Simulation summary

Crystal, Space group, Functional, Result
NiCa2N2, "C2/m, no. 12", LDA, electronic density of states near the Fermi level (within about 0.2 eV) 0.436 states/eV per atom
IrCo7, "I4/mmm, no. 139", r2SCAN, electronic density of states near the Fermi level (within about 0.2 eV) 0.918 states/eV per atom; spin polarisation near the Fermi level -68.22 %; maximum local spin moment 2.012 μ_B